Calculated properties

Within DFT-r2SCAN, BaCuBi (P63/mmc) is found to have a calculated energy band gap of 0.00 eV.
Within DFT-PBEsol, NaLaNiCuAs2 (P3m1) (1 + 1 superlattice) is found to have a calculated energy band gap of 0.00 eV.
Within DFT-HSE06, VBi2SbO8 (No. 13) (superlattice with a 2 + 2 repeat) is found to have a calculated energy band gap of 3.60 eV.
Within PBEsol+DMFT, TaTi (No. 59) is found to have a calculated energy band gap of 0.00 eV.
Cd2SrBaSb4 (No. 99) (superlattice with a 1 + 1 repeat) was studied in DFT-HSE06, where its calculated energy band gap equals 0.00 eV.
Within DFT-PBEsol, CaAuZn (Pnma) is found to have a calculated energy band gap of 0.00 eV.
Within DFT-HSE06, dizirconium silicide (No. 129) is found to have a calculated energy band gap of 0.00 eV. In experiments on Zr2Si (tetragonal, I4/mcm), the band gap is 0 eV (metallic, no gap).
Within HISS+SOC, Pd2LaSbP (No. 129) is found to have a calculated energy band gap of 0.00 eV.
AlScAg2O4 (No. 10) (superlattice with a 1 + 1 repeat) was studied in DFT-HSE06, where its calculated energy band gap equals 3.00 eV.
Within GLLB-SC, cristobalite-type germania (No. 92) is found to have a calculated energy band gap of 6.39 eV. In experiments on GeO2 (rutile, P42/mnm), the band gap is 4.68 eV.
Within DFT-HSE06, Cr3Fe3N2 (P321) (1 + 1 superlattice) is found to have a calculated energy band gap of 0.00 eV.
TiTaSi (No. 127) (superlattice with a 1 + 1 repeat) was studied in PBEsol+DMFT, where its calculated energy band gap equals 0.00 eV.
IrCoTi8 (No. 83) (superlattice with a 1 + 1 repeat) was studied in SCAN, where its calculated energy band gap equals 0.00 eV.
Within M06-SX, In3AgSb2Se2 (No. 115) is found to have a calculated energy band gap of 0.30 eV.
GaAlMn2 (No. 123) was studied in rVV10, where its calculated energy band gap equals 0.00 eV.
Within r2SCAN+rVV10, NbTaSe2S2 (No. 6) (superlattice with a 2 + 2 repeat) is found to have a calculated energy band gap of 0.00 eV.
B2AsP (No. 26) was studied in DFT-HSE06, where its calculated energy band gap equals 1.51 eV.
Cr2B (I4/mcm) was studied in WC, where its calculated energy band gap equals 0.00 eV. Experimentally, it has a band gap of 0 eV (tetragonal, metallic, no gap).
Within HSEsol, Nb2InScO8 (No. 4) (superlattice with a 2 + 2 repeat) is found to have a calculated energy band gap of 3.92 eV.
CdMgMo6 (No. 200) (superlattice with a 1 + 1 repeat) was studied in DFT-PBEsol, where its calculated energy band gap equals 0.00 eV.
Within DFT-PBEsol, CdPt2Ca2 (No. 71) is found to have a calculated energy band gap of 0.00 eV.
Within DFT-PBEsol, Pd2NiPtSi2 (P21/m) (4 + 4 superlattice) is found to have a calculated energy band gap of 0.00 eV.
Within vdW-DF3-opt2, Sc2AsSb (No. 166) is found to have a calculated energy band gap of 0.00 eV.
A sheet of In2O (two layers, turned 180°, In over a deeper In) was studied in rev-vdW-DF2, where its calculated energy band gap equals 0.00 eV.